DFT results

1. wurtzite SiGe (P63mc): DFT (r2SCAN) volume per atom 21.4 Å³ per atom